First-principles data

We ran PET-OMat-S+D3(BJ) (machine-learned potential) on Cd3ZnS4 [Pmm2] and found that its shear modulus (VRH average) is 19.55 GPa and its Young's modulus E in the Hill approximation is 53.06 GPa.
We ran MACE-MPA-0 (machine-learned potential) on Zn5S2Se2Te [Imm2] and found that its shear modulus (VRH average) is 24.38 GPa, its Young's modulus E in the Hill approximation is 63.87 GPa, its polycrystalline Poisson's ratio ν (Hill average) is 0.310, its vL (polycrystal) is 4.290 km/s, its transverse sound velocity vt of the polycrystalline aggregate is 2.253 km/s and its Debye temperature (elastic) is 262.3 K.